formula, system, theory, remark, result
Si(nPr)(OMe)3 adsorbed on bare Cu(111), "coverage 0.67 per nm², intact", r²SCAN+rVV10, -, "adsorbate charge state from Bader charge analysis (net charge, electron gain negative) -0.05 e; adsorbate-induced work-function shift, Δφ -1.00 eV"
"Ir(111), with a quarter layer of O in fcc hollows (2×2)", "N atom (bonded to 2 C and Ta; N-C 1.45 to 1.46 Å, N-Ta 2.04 Å; one of 2 alike) of intact adsorbed Ta(NMe2)5, coverage 0.98 per nm²", r²SCAN on r²SCAN+rVV10 geometries, "at best metastable, as a reacted form is lower", atoms-in-molecules (AIM) charge on N in the ground state -1.26 e
gas-phase reaction Cu2(Me-amd)2 → 2 Cu(Me-amd), "Me-amd: N,N'-dimethylacetamidinate", PBE0-D3(BJ), not checked against measurements, "ΔH_diss at 298 K 413.1 kJ mol⁻¹; ΔrS at 298 K, 1 bar 227 J/(mol K)"
"model native oxide of Mo: a-MoO3, 4.1 OH nm⁻²", "reaction O-H* + Hf(NMe2)4 → O-Hf(NMe2)3* + HNMe2 (Hf(NMe2)4 = tetrakis(dimethylamido)hafnium) at a full inhibitor layer of butanethiol (bound by BuSH + OH* → C4H9S* + H2O; 4.1 per nm²), less one molecule per cell,, 1.46 nm² cell, gas at 10 Pa", transition-state theory on HSE06-D3(BJ)//r²SCAN+rVV10, not checked against measurements; an upper limit; one patch of a glass that a learned potential made; with estimated vibrations, "log10 of the site-normalized net reaction rate in s⁻¹ at 150 °C, with competing channels neglected 4.1; log10 of the site-normalized net reaction rate in s⁻¹ at 250 °C, with competing channels neglected 4.1; log10 of the site-normalized net reaction rate in s⁻¹ at 350 °C, with competing channels neglected 4.0"